Computed values

zinc-blende gallium phosphide in F-43m, cubic, Nb substituting for Ga, total magnetization (μB): 2 for q = 0, 1 for q = -1 by DD-r2SCAN (remark: the spin is unsure; such values missed their lab check) => relaxation energy (charge 0, from the geometry of charge -1) 0.08 eV, Huang Rhys factor (charge 0, from the geometry of charge -1) 3.1, effective phonon energy (charge 0, along the 0/-1 configuration coordinate) 23 meV, relaxation energy (charge -1, from the geometry of charge 0) 0.08 eV, Huang Rhys factor (charge -1, from the geometry of charge 0) 3.0, effective phonon energy (charge -1, along the 0/-1 configuration coordinate) 23 meV
a shorted capacitor of polar (Pca21) HfO2 (001) between W(110) electrodes, 8 cation planes thick, bcc W strained to fit the film, abrupt single-domain model, polarization counted from cubic fluorite, with 1/2 N added for each outermost cation at its top interface, polarized toward the top interface, at the interface that the polarization points away from by r2SCAN+rVV10 (remark: not checked against measurements) => distance from the film's outermost cations to the electrode's first plane 2.79 Å, buckling of the electrode's first plane 0.24 Å, Bader charge of the nearer half of the electrode 3.21 e/nm², mean Bader charge of the film's outermost O -1.25 e, greatest height of the film's O beyond its outermost cations 1.47 Å
an O vacancy near the interface of orthorhombic HfO2(100) on amorphous Al2O3, 4.2 Å into the amorphous Al2O3 from interface 1, at a site bonded to 3 Al, Fermi level at the VBM of orthorhombic HfO2, against O2 molecules by HSE06 (remark: one site in one model; not checked against measurements) => formation energy (charge +1) 2.95 eV, formation energy (charge 0) 6.54 eV
quartz (silica) in P3<sub>2</sub>21, trigonal, F interstitial defect, total magnetization (μB): 1 for q = 0, 0 for q = -1 by r2SCAN (remark: such values missed their lab check) => effective phonon energy (charge 0, along the 0/-1 configuration coordinate) 24 meV, relaxation energy (charge -1, from the geometry of charge 0) 1.53 eV, Huang Rhys factor (charge -1, from the geometry of charge 0) 40, effective phonon energy (charge -1, along the 0/-1 configuration coordinate) 32 meV, emission width at 0 K (electron capture at charge 0) 0.68 eV
β-Si3N4(0001) with 6.0 NH2 and 6.0 NH per nm², etch step (*N)2(*NH)SiF + HF(g) + H2O(g) → (*N)2SiF2···*NH2 + H2O(g) (HF adding across the Si-N back bond (to *NH), with H2O as the proton's relay; biaxially strained by -2%), 1.44 nm² cell by transition-state theory on HSE06-D3(BJ)//r2SCAN+rVV10 with a ωB97M-V cluster correction (remark: r2SCAN+rVV10 missed its lab check on barriers; other bonds change too; the products lie above the transition state; this method's largest rise lies between other states) => log10 of the rate constant of crossing the barrier in s⁻¹ (from the adsorbed state, 25 °C) -12.0, log10 of the rate constant of crossing the barrier in s⁻¹ (from the adsorbed state, 250 °C) -1.6, log10 of the rate constant of crossing the barrier in s⁻¹ (from the adsorbed state, 600 °C) 3.9
an extra Sr atom in amorphous SiBCN with 8% H, charge 0, mean over cells' lowest sites by r2SCAN (remark: this method missed its lab check; the glass is a bond-switching model; the guest binds to a flaw of the glass in some cells) => distance from Sr to its nearest atom 2.44 Å
wurtzite aluminum nitride, Zn-H pair (Zn<sub>Al</sub>–H<sub>i</sub>), charge -1, spin 1/2, about Cs symmetry, nucleus: Zn with 4 N at 2.01 to 2.04 Å, part of the defect, 2.37 Å from the atom with the most spin by HSE06 (remark: this charge is never the stable one; the isotropic part lacks core polarization) => isotropic ⁶⁷Zn hyperfine coupling a 2.80 MHz, axial ⁶⁷Zn hyperfine coupling b (A∥ = a + 2b) 0.28 MHz
slab model of the orthorhombic Pca21 ZrO<sub>2</sub> (001) surface (free-standing, 6 cation layers), polar direction c, 1×2 lateral cell, positive face capped with 2 OH⁻ and negative face with 2 H⁺, 2 Al atoms on the Zr sublattice and 1 vacant O site per 53 Å² cell, dopants confined to the outermost cation layer of the positive-polarity face by r2SCAN+rVV10 (remark: not checked against measurements; includes a lasting rearrangement of the host) => mean change on doping in the bond vectors of cation layer 1 (counted from the polarization's positive face) 0.89 Å, mean change on doping in the bond vectors of cation layer 2 (counted from the polarization's positive face) 0.31 Å, mean change on doping in the bond vectors of cation layer 3 (counted from the polarization's positive face) 0.15 Å, mean change on doping in the bond vectors of cation layer 4 (counted from the polarization's positive face) 0.06 Å, mean change on doping in the bond vectors of cation layer 5 (counted from the polarization's positive face) 0.02 Å, mean change on doping in the bond vectors of cation layer 6 (counted from the polarization's positive face) 0.01 Å
trivalent Si center back-bonded to two Si atoms and one O atom near the Si(001)/HfO<sub>2</sub> interface, 0.4 Å into the Si from interface 1, the upper (001) face of Si against HfO2, total charge 0, reaction: Si-H + H2O → Si-OH + H2 by RPBE (remark: one path at one site in one model; the reactants have a lower arrangement; the start differs between HSE06 and r2SCAN; not checked against measurements) => reaction energy (final less initial state) -0.95 eV
CHC(O)CHC(O)O(a) → CC(O)CHC(O)O(a) + H(a) on the Pt(111) facet by rev-vdW-DF2 => C-H distance in the transition state (breaking bond) 1.33 Å, magnitude of the transition state's imaginary frequency (rigid slab) 119 cm-1, net Bader charge on the adsorbate in the transition state -0.74 e, zero-point correction to the forward barrier -0.14 eV
MoCl<sub>5</sub> on the Ge(100)-(2×1):Cl surface, one Cl on every dimer atom, intact molecule, surface coverage 0.78 nm^-2 by ωB97M-V//r2SCAN+rVV10 (remark: not checked against measurements) => adsorption energy (negative if bound) -0.44 eV
hexagonal lanthana, Zr-H pair (Zr<sub>La</sub>–H<sub>i</sub>), charge 0, C1 but nearly Cs symmetry, local vibrational mode: the 2nd highest of 5 by RPBE at r2SCAN's lattice (remark: the structure may be metastable in r2SCAN) => harmonic wavenumber (70-site cell, one k-point) 911 cm-1
rearranged form of amorphous HfO2 with F, then modified (O replaced by 2 F: 1.7 per nm²), recoil ejection of HfF from the surface, outward-normal kick to HfF (1× Hf-O, 6× Hf-F surface bonds, Hf at −1.76 Å relative to the highest atom), 1.19 nm² cell area, 0 K, one trajectory, 16.27 eV recoil, fragment comprising the kicked atoms and ligands that remained bound to them, less any that dissociated by r2SCAN molecular dynamics (remark: may be off, as the trajectory didn't conserve energy well; a learned potential made the glass) => rise of the departing fragment (at 14.39 fs) 0.56 Å, rise of the departing fragment (at 28.76 fs) 1.08 Å, rise of the departing fragment (at 43.95 fs) 1.56 Å, rise of the departing fragment (at 63.66 fs) 2.04 Å, rise of the departing fragment (at 88.55 fs) 2.53 Å, rise of the departing fragment (at 115.1 fs) 3.01 Å
MgZnO<sub>2</sub> (Pmc21) with 12.5% of the Mg sites occupied by Ga (2.6×10²¹ cm⁻³), ordered alloy, periodic dopants in charge state q = 0, undoped lattice parameters from r2SCAN, w/o SOC by LAK on r2SCAN geometries (remark: not checked against measurements) => band velocity relative to the undoped band's (corrected for the array's band folding, at the Fermi surface) 0.99, spectral weight kept by the unfolded band (at the Fermi surface) 93 %, share of the band on Ga (at the Fermi surface) 7.4 %, share of the band on the replaced atom before doping (at the Fermi surface) 1.1 %
Cl loss from adsorbed SiH<sub>3</sub>Cl to give SiH<sub>3</sub>* and Cl* on the Ni/Si termination of NiSi(111) after preadsorption of 8.6 CO/nm², slab cell with a surface area of 1.16 nm² by r2SCAN+rVV10//rev-vdW-DF2 (remark: the same calculation in rev-vdW-DF2 missed its lab check on clean surfaces' barriers; the barrier may be too high, as the path starts above the reactants' lowest state; the surface itself rearranges; the layer rearranges into a higher form than its reference, and a lower one may exist) => energy of the transition state relative to the gas-phase reactant 1.89 eV
N<sub>2</sub>H<sub>4</sub>(ad) → 2 NH<sub>2</sub>(ad) on Ru(0001) (CH<sub>3</sub> precoverage: 5.9 nm⁻²), slab cell with a surface area of 1.02 nm² by optB88-vdW//rev-vdW-DF2 (remark: the same calculation in rev-vdW-DF2 missed its lab check on clean surfaces' barriers; any barrier to entering the layer is left out) => energy of the transition state relative to the gas-phase reactant -1.11 eV
Ta<sub>5</sub>N<sub>6</sub> in P6<sub>3</sub>/mcm, hexagonal, In substituting for N by RPBE on r2SCAN geometries (remark: not checked against measurements) => solution energy (against bulk In and N2) 5.58 eV
formation of neutral [Au(C<sub>2</sub>H<sub>8</sub>N<sub>2</sub>)(OH)] and H⁺ from the [Au(C<sub>2</sub>H<sub>9</sub>N<sub>2</sub>)(OH)]⁺ cation in water, ligand, in any protonation state: ethylenediamine by r2SCAN-D4/SMD//B3LYP-D4 with no outer waters and a literature proton hydration energy (remark: the same calculation in ωB97M-V/SMD missed its lab check; the method's mean absolute error on like measurements is 4.0 log units) => pKa at 25 °C 8.1
adsorbate-free Mo(110), band of the Mo-F stretch of F bonded to Mo and W (one mode per cell) at the reacting site before the step WF4* → WF3* + F* (earlier: WF6 dissociates at its bond to F, then the fragment gives F to the face), 1.1 nm² per periodic cell by PBEsol (remark: not checked against measurements) => infrared intensity (per cell, field normal to the surface) 1.9 km/mol
hydroxyl-terminated α-Al<sub>2</sub>O<sub>3</sub>(0001) at a bridging OH coverage of 15.3 nm⁻², Co atom (in C2CoO2; bonded to 2 C, and to 2 O of the surface) of the adsorbed product of the step O-H* + CoCp(CO)2 → O-Co(CO)2* + CpH, 0.73 nm⁻² coverage by PBEsol ΔSCF on r2SCAN+rVV10 geometries (remark: not checked against measurements; the product may have lower forms; less sure, as electrons probably drifted into a level that the hole pulls down; less sure for a transition metal in a compound) => core-level Co 2p3/2 binding-energy shift (relative to Co bonded to 7 C in gaseous CoCp(CO)2) -1.71 eV
a-In-Zn-O (cation ratio In:Zn = 1:2), O atom (bonded to 2 In and 2 Zn; 2.65 Å from the defect) at an O vacancy with two H 4.3 Å away (charge 0; as two H on metals; the missing O was bonded to 4 In; the metals nearest to the vacant site are In at 2.2 Å, In at 2.7 Å, In at 2.7 Å, In at 2.9 Å and Zn at 3.0 Å) by r2SCAN (remark: such values missed their lab check; a learned potential made the glass; includes a lasting rearrangement of the glass) => quadrupole coupling C_Q of ¹⁷O 2.73 MHz, field-gradient asymmetry η 0.65
a-In-Ga-O (cation ratio In:Ga = 2:1), O atom (bonded to 4 In; 3.34 Å from the defect) at an O vacancy (charge 0; the missing O was bonded to 4 In; nearest metals In at 1.8 Å, In at 2.1 Å, In at 2.3 Å, In at 2.7 Å and Ga at 3.7 Å) by LAK on r2SCAN geometries (remark: such values missed their lab check; a learned potential made the glass) => quadrupole coupling C_Q of ¹⁷O 2.09 MHz
Ru(CO)<sub>4</sub>* → Ru(CO)<sub>3</sub>* + CO* on H-precovered, Al-terminated RuAl(100) (13.0 H/nm²), slab cell with a surface area of 1.07 nm² by harmonic transition-state theory on rev-vdW-DF2 (remark: this method missed its lab check on clean surfaces' barriers; the saddle has no imaginary mode on a rigid slab; the layer rearranges into a higher form than its reference, and a lower one may exist; may be too fast, as any rise to the separated fragments isn't counted) => log10 of the reaction probability per collision from the gas (300 °C, if the layer doesn't block it) 0.0
slab model of the orthorhombic Pca21 Hf<sub>0.5</sub>Zr<sub>0.5</sub>O<sub>2</sub> (011) surface (free-standing, 8 cation layers), [001] polar axis, Hf and Zr on alternating atomic planes, adsorption of 4 H<sub>2</sub>O per face plus transfer of 1 H⁺ from the positive to the negative face in each 37 Å² cell by r2SCAN+rVV10 (remark: not checked against measurements; some molecules are loosely bound and turn easily; sensitive to the arrangement of H; the k-mesh can miss a band edge) => ionisation energy (polarization's negative face) 6.37 eV, electron affinity (polarization's positive face) 1.91 eV, electron affinity (polarization's negative face) 1.73 eV
gaseous HfCl4(py), name: tetrachloro(pyridine)hafnium by G0W0@ωB97X-D3(BJ)//ωB97X-D3(BJ) (remark: not checked against measurements) => binding energy of occupied level 25 (counted from the highest, with levels of like energy grouped) 26.4 eV, binding energy of occupied level 26 (counted from the highest, with levels of like energy grouped) 30.4 eV
monoclinic gallium(III) oxide, Mg-S pair (Mg<sub>Ga</sub>–S<sub>O</sub>), lowest-energy structure taken separately for each charge by DD-r2SCAN (remark: not checked against measurements) => lowest principal value of the elastic dipole (positive if it expands the crystal) (charge +3, Fermi level at the valence band top) 11.9 eV, middle principal value of the elastic dipole (positive if it expands the crystal) (charge +3, Fermi level at the valence band top) 18.6 eV, highest principal value of the elastic dipole (positive if it expands the crystal) (charge +3, Fermi level at the valence band top) 35.9 eV
six-coordinate site of α-AlF<sub>3</sub>(01-12), reaction Al(CH3CN)* + 3 F* → Al vacancy + AlF3(CH3CN)(g) at a top Al atom (originally bonded to 6 F), 1.92 nm² slab cell by ωB97M-V//r2SCAN+rVV10 (remark: not checked against measurements; a state may be metastable) => desorption energy of the etch product 5.71 eV
adsorbate-free Cu(111), Cl atom (in Cl4Ta; bonded to Ta) of the adsorbed product of the step TaCl5 → TaCl4* + Cl*, 1.14 nm⁻² coverage by r2SCAN ΔSCF on r2SCAN+rVV10 geometries (remark: its lab check passed, but had no case like this; the product may have lower forms) => core-level Cl 2p3/2 binding energy (from the Fermi level, calibrated to one measured line) 198.66 eV
first transition state in the aqueous cleavage of the Ge-O bond of Ge(OH)F2-OSiH3 (a cluster model of SiGe's oxide) by HF with H3O⁺, 3 further explicit waters, etchant at 1 mol/L, its parts already together, associative path; at this point: Ge-F forms and H transfer by ωB97M-V/SMD//B3LYP-D4 => Ge-O Wiberg bond order (bond to the leaving group) 0.81, intrinsic atomic orbital charge on the central Ge 1.91 e, intrinsic atomic orbital charge on the leaving O -0.96 e, Ge-F Wiberg bond order (forming bond) 0.08
V_Si near the interface of a pseudomorphic Si<sub>0.5</sub>Ge<sub>0.5</sub> epilayer on Si(001), d = 4.8 Å into Si from interface 1, 4 bonded Si neighbours by HSE06 (remark: one site in one model) => net spin moment (charge state -1) 1 μB, shortest distance across the vacancy, Si-Si (charge state -1) 2.81 Å, largest Hirshfeld spin of one atom, on Si (charge state -1) 0.43 μB
aqueous oxidation of the Ge-Ge bond of GeH3-GeH3 (a cluster model of germanium) by H2SO5, 3 more explicit waters, c(etchant) = 1 mol/L, etchant preassembled, oxidation in one step by ωB97M-V/C-PCM//B3LYP-D4 (remark: this method missed its lab check; probably too high, as this functional overestimates saddles with a long O-O bond) => Gibbs energy of the transition state relative to the separated reactants (2 Ge-O bonds form, Ge-Ge breaks, O-O breaks and 2 H transfers, 25 °C) 167.3 kJ/mol
4H-silicon carbide in P6<sub>3</sub>mc, hexagonal, Ru substituting for Si, h configuration on the Si sublattice, M(q = +1) = 1 μ_B, M(q = 0) = 0 μ_B by r2SCAN (remark: such barriers missed their lab check, and real ones can be far lower) => classical capture barrier from the configuration-coordinate curves (hole capture at charge 0) 0.07 eV, Marcus capture barrier (hole capture at charge 0) 0.06 eV